Computed values

* CsGaS2-mC16 [C2/c]: r²SCAN+rVV10 Cs RMS displacement per axis at 0 K 0.052 angstrom, Ga RMS displacement per axis at 0 K 0.047 angstrom, S RMS displacement per axis at 0 K 0.060 angstrom
* CdZn3O4 [Pmn21, no. 31]: DFT-r2SCAN Cd RMS displacement per axis at 0 K 0.041 angstrom, Zn RMS displacement per axis at 0 K 0.043 angstrom, O RMS displacement per axis at 0 K 0.055 angstrom
* MnInCrS4 [Imma]: DFT-r2SCAN Mn RMS displacement per axis at 0 K 0.047 angstrom, In RMS displacement per axis at 0 K 0.040 angstrom, Cr RMS displacement per axis at 0 K 0.042 angstrom, S RMS displacement per axis at 0 K 0.050 angstrom
* DyAsSe [Pnma, no. 62]: DFT-r2SCAN Dy RMS displacement per axis at 0 K 0.033 angstrom, As RMS displacement per axis at 0 K 0.042 angstrom, Se RMS displacement per axis at 0 K 0.039 angstrom
* Rb2Ni(SO4)2·6H2O Tutton salt: r²SCAN+U Rb RMS displacement per axis at 0 K 0.057 angstrom, Ni RMS displacement per axis at 0 K 0.048 angstrom, H RMS displacement per axis at 0 K 0.135 angstrom, S RMS displacement per axis at 0 K 0.050 angstrom, O RMS displacement per axis at 0 K 0.072 angstrom
* EuGaSn [P63/mmc, no. 194]: DFT-r2SCAN Eu RMS displacement per axis at 0 K 0.039 angstrom, Ga RMS displacement per axis at 0 K 0.047 angstrom, Sn RMS displacement per axis at 0 K 0.040 angstrom
* CuAl2-type Ta2Ni [I4/mcm, no. 140]: DFT-r2SCAN Ta RMS displacement per axis at 0 K 0.029 angstrom, Ni RMS displacement per axis at 0 K 0.036 angstrom
* Na4LiCe3Se8 [R-3m, no. 166]: r²SCAN+rVV10 Na RMS displacement per axis at 0 K 0.074 angstrom, Li RMS displacement per axis at 0 K 0.127 angstrom, Ce RMS displacement per axis at 0 K 0.037 angstrom, Se RMS displacement per axis at 0 K 0.047 angstrom
* Ba3Sb2O [Pbam, no. 55]: r²SCAN+rVV10 Ba RMS displacement per axis at 0 K 0.041 angstrom, Sb RMS displacement per axis at 0 K 0.043 angstrom, O RMS displacement per axis at 0 K 0.068 angstrom
* GdTiO3 [Pnma, no. 62]: r²SCAN+U Gd RMS displacement per axis at 0 K 0.032 angstrom, Ti RMS displacement per axis at 0 K 0.037 angstrom, O RMS displacement per axis at 0 K 0.056 angstrom
* SrZnSb [C2/m, no. 12]: r²SCAN+rVV10 Sr RMS displacement per axis at 0 K 0.045 angstrom, Zn RMS displacement per axis at 0 K 0.050 angstrom, Sb RMS displacement per axis at 0 K 0.040 angstrom
* MgSb2O6 [P42/mnm, no. 136]: DFT-r2SCAN Mg RMS displacement per axis at 0 K 0.048 angstrom, Sb RMS displacement per axis at 0 K 0.028 angstrom, O RMS displacement per axis at 0 K 0.052 angstrom